## low-density a-InGaZnO$_{4}$ model with ρ = 5.53 g·cm⁻³, O atom (bonded to 2 In, 1 Ga and 1 Zn; 3.95 Å from the defect) at an O vacancy (charge 0; the missing O was bonded to 1 In, 1 Ga and 1 Zn; nearest metals Ga at 1.6 Å, In at 1.8 Å, Zn at 1.9 Å, Zn at 3.1 Å and Zn at 3.1 Å)
HSE06 on r²SCAN geometries results
remark: such values missed their lab check; a learned potential made the glass; includes a lasting rearrangement of the glass
¹⁷O C_Q: -2.67 MHz

## a-InGaZnO (In:Ga:Zn = 2:1:1), O atom (bonded to 3 In at 2.07 to 2.17 Å), defect-free, melt-quenched sample 2
r²SCAN with semicore states results
remark: such values missed their lab check; a learned potential made the glass
¹⁷O C_Q: 4.04 MHz

## amorphous Ga-Zn oxide (Ga:Zn = 1:5), O atom (bonded to 1 Ga and 2 Zn; to 4 Zn without the defect; 2.33 Å from the defect) at an O vacancy holding two H (charge +2; as one H on metal and a hydroxyl; the missing O was bonded to 2 Ga and 1 Zn; nearest metals Ga at 1.4 Å, Zn at 1.9 Å, Ga at 2.3 Å, Zn at 3.6 Å and Zn at 3.6 Å)
LAK on r²SCAN geometries results
remark: such values missed their lab check; a learned potential made the glass; includes a lasting rearrangement of the glass; the sign means little, as η is near 1
¹⁷O C_Q: 4.77 MHz

## amorphous In-Ga-Zn oxide (In:Ga:Zn = 4:2:3), O atom (bonded to 1 In and 2 Ga; 2.71 Å from the defect) at an O vacancy holding one H (charge -1; as H on metal; the missing O was bonded to 1 In, 1 Ga and 1 Zn; nearest metals Zn at 1.8 Å, In at 1.8 Å, In at 2.8 Å, In at 2.9 Å and Ga at 3.1 Å)
DFT-r2SCAN results
remark: such values missed their lab check; a learned potential made the glass; metals trap two of the electrons, and in HSE06 such forms are almost never as stable as charge +1
¹⁷O C_Q: -4.19 MHz
asymmetry parameter η of the electric field gradient tensor: 0.77

## amorphous In-Ga-Zn oxide (In:Ga:Zn = 3:1:2), O atom (bonded to 2 In and 2 Zn; 3.69 Å from the defect) at an O vacancy (charge +2; the missing O was bonded to 2 In, 1 Ga and 1 Zn; nearest metals In at 2.1 Å, In at 2.3 Å, Ga at 2.4 Å, Zn at 2.9 Å and Ga at 3.3 Å)
LAK on r²SCAN geometries results
remark: such values missed their lab check; a learned potential made the glass; includes a lasting rearrangement of the glass
¹⁷O C_Q: 2.12 MHz

## amorphous In-Ga-Zn oxide (In:Ga:Zn = 1:3:2), O atom (bonded to 1 In, 1 Ga and 1 Zn; 3.81 Å from the defect) at interstitial H (charge -1; as a hydroxyl; nearest metals Ga at 2.4 Å, In at 2.7 Å, In at 2.8 Å, Ga at 3.1 Å and Zn at 3.4 Å)
DFT-r2SCAN results
remark: such values missed their lab check; a learned potential made the glass; metals trap two of the electrons, and in HSE06 such forms are almost never as stable as charge +1
¹⁷O C_Q: 5.21 MHz
asymmetry parameter η of the electric field gradient tensor: 0.59

## indium zinc oxide (amorphous, 2 In per 1 Zn), O atom (bonded to 3 In and 1 Zn; 3.87 Å from the defect) at interstitial H (charge -1; as H on metal; nearest metals Zn at 1.7 Å, In at 2.0 Å, Zn at 2.7 Å, In at 2.8 Å and In at 3.2 Å)
LAK on r²SCAN geometries results
remark: such values missed their lab check; a learned potential made the glass; usually not the lowest form at this charge
¹⁷O C_Q: 1.90 MHz

## amorphous In-Ga-Zn oxide (In:Ga:Zn = 2:1:2), O atom (bonded to 1 In and 3 Zn; 2.37 Å from the defect) at an O vacancy (charge +2; the missing O was bonded to 2 In and 2 Zn; nearest metals Zn at 1.8 Å, In at 2.3 Å, Zn at 2.9 Å, In at 2.9 Å and Zn at 3.2 Å)
LAK on r²SCAN geometries results
remark: such values missed their lab check; a learned potential made the glass
¹⁷O C_Q: -1.91 MHz

## indium zinc oxide (amorphous, 1 In per 5 Zn), O atom (bonded to 2 In and 2 Zn at 1.97 to 2.35 Å), defect-free, melt-quenched sample 2
r²SCAN with semicore states results
remark: such values missed their lab check; a learned potential made the glass
¹⁷O C_Q: -2.05 MHz

## a-InGaZnO (In:Ga:Zn = 3:2:1), O atom (bonded to 2 Ga; 3.78 Å from the defect) at an O vacancy (charge 0; the missing O was bonded to 2 In, 1 Ga and 1 Zn; nearest metals Zn at 1.7 Å, Ga at 1.7 Å, In at 2.6 Å, In at 3.0 Å and In at 3.7 Å)
DFT-r2SCAN results
remark: such values missed their lab check; a learned potential made the glass
¹⁷O C_Q: 5.09 MHz
asymmetry parameter η of the electric field gradient tensor: 0.17

## amorphous In-Ga-Zn oxide (In:Ga:Zn = 5:1:3), O atom (bonded to 4 In; to 3 In without the defect; 3.79 Å from the defect) at an O vacancy holding one H (charge -1; as H on metal; the missing O was bonded to 3 In and 1 Zn; nearest metals In at 1.7 Å, Zn at 2.1 Å, In at 2.5 Å, In at 2.6 Å and In at 3.4 Å)
LAK on r²SCAN geometries results
remark: such values missed their lab check; a learned potential made the glass; it may ionize in a larger cell; metals trap two of the electrons, and in HSE06 such forms are almost never as stable as charge +1
¹⁷O C_Q: 2.13 MHz

## indium gallium oxide (amorphous, 1 In per 1 Ga), O atom (neighbours Ga at 1.86 Å (which has 4 O), Ga at 1.91 Å (5 O), In at 2.14 Å (5 O); 2.58 Å from the defect) at interstitial H (charge -1; as H on metal; nearest metals In at 1.8 Å, Ga at 2.1 Å, In at 2.3 Å, Ga at 3.3 Å and In at 3.4 Å)
DFT-r2SCAN results
remark: such values missed their lab check; a learned potential made the glass; usually not the lowest form at this charge
¹⁷O C_Q: -3.78 MHz
asymmetry parameter η of the electric field gradient tensor: 0.58

## indium zinc oxide (amorphous, 5 In per 1 Zn), O atom (bonded to 4 In at 2.12 to 2.36 Å), defect-free, melt-quenched sample 1
DFT-r2SCAN results
remark: such values missed their lab check; a learned potential made the glass
¹⁷O C_Q: 2.85 MHz
asymmetry parameter η of the electric field gradient tensor: 0.68

## a-InGaZnO (In:Ga:Zn = 1:1:2), O atom (neighbours Zn at 1.83 Å (which has 3 O), Zn at 1.92 Å (4 O), In at 2.10 Å (4 O); 3.96 Å from the defect) at an O vacancy holding one H (charge -1; as H on metal; the missing O was bonded to 3 In and 1 Zn; nearest metals Zn at 1.9 Å, In at 2.2 Å, In at 2.6 Å, In at 3.1 Å and Zn at 3.7 Å)
DFT-r2SCAN results
remark: such values missed their lab check; a learned potential made the glass; metals trap two of the electrons, and in HSE06 such forms are almost never as stable as charge +1; includes a lasting rearrangement of the glass
¹⁷O C_Q: 4.14 MHz
asymmetry parameter η of the electric field gradient tensor: 0.23

## glassy In$_{2}$O$_{3}$, O atom (bonded to 3 In at 2.06 to 2.15 Å), defect-free, melt-quenched sample 1
LAK on r²SCAN geometries results
remark: such values missed their lab check; a learned potential made the glass
¹⁷O C_Q: 4.67 MHz

## amorphous In-Ga-Zn oxide (In:Ga:Zn = 2:3:1), O atom (bonded to 2 In and 1 Ga at 1.82 to 2.10 Å), defect-free, quenched sample 1
r²SCAN with semicore states results
remark: such values missed their lab check; a learned potential made the glass
¹⁷O C_Q: 5.37 MHz

## gallium zinc oxide (amorphous, 1 Ga per 1 Zn), O atom (bonded to 4 Zn at 1.92 to 2.21 Å), defect-free, melt-quenched sample 2
HSE06 on r²SCAN geometries results
remark: such values missed their lab check; a learned potential made the glass
¹⁷O C_Q: 3.50 MHz

## a-InGaZnO (In:Ga:Zn = 1:2:1), O atom (bonded to 1 Ga and 2 Zn at 1.83 to 1.98 Å), defect-free, melt-quenched sample 3
HSE06 on r²SCAN geometries results
remark: such values missed their lab check; a learned potential made the glass
¹⁷O C_Q: -3.32 MHz

## indium gallium oxide (amorphous, 2 In per 1 Ga), O atom (bonded to 2 In and 2 Ga; 3.66 Å from the defect) at an O vacancy holding one H (charge +1; as H on metal; the missing O was bonded to 3 In and 1 Ga; nearest metals In at 2.1 Å, Ga at 2.1 Å, In at 2.4 Å, In at 2.6 Å and In at 3.3 Å)
DFT-r2SCAN results
remark: such values missed their lab check; a learned potential made the glass
¹⁷O C_Q: -1.97 MHz
asymmetry parameter η of the electric field gradient tensor: 0.84

## glassy Ga$_{2}$O$_{3}$, O atom (bonded to 3 Ga at 1.85 to 1.87 Å), defect-free, melt-quenched sample 4
HSE06 on r²SCAN geometries results
remark: such values missed their lab check; a learned potential made the glass
¹⁷O C_Q: 6.36 MHz

## a-InGaZnO (In:Ga:Zn = 5:1:6), O atom (bonded to 2 In and 2 Zn at 2.00 to 2.21 Å), defect-free, melt-quenched sample 4
DFT-r2SCAN results
remark: such values missed their lab check; a learned potential made the glass; the sign means little, as η is near 1
¹⁷O C_Q: 2.26 MHz
asymmetry parameter η of the electric field gradient tensor: 0.98

## a-InGaZnO (In:Ga:Zn = 3:1:1), O atom (bonded to 2 Ga and 1 Zn at 1.84 to 2.03 Å), defect-free, melt-quenched sample 1
r²SCAN with semicore states results
remark: such values missed their lab check; a learned potential made the glass; the sign means little, as η is near 1
¹⁷O C_Q: 3.67 MHz

## amorphous In-Zn oxide (In:Zn = 1:1), O atom (bonded to 4 In at 2.15 to 2.32 Å), defect-free, quenched sample 1
r²SCAN with semicore states results
remark: such values missed their lab check; a learned potential made the glass
¹⁷O C_Q: -2.97 MHz

## a-InGaZnO (In:Ga:Zn = 1:4:1), O atom (neighbours Ga at 1.83 Å (which has 4 O), Ga at 1.86 Å (3 O), In at 2.21 Å (6 O); 2.3 Å from the defect) at an O vacancy (charge 0; the missing O was bonded to 3 Ga; nearest metals Ga at 1.6 Å, Ga at 1.7 Å, Ga at 2.4 Å, Ga at 2.8 Å and Ga at 3.2 Å)
DFT-r2SCAN results
remark: such values missed their lab check; a learned potential made the glass
¹⁷O C_Q: 7.12 MHz
asymmetry parameter η of the electric field gradient tensor: 0.27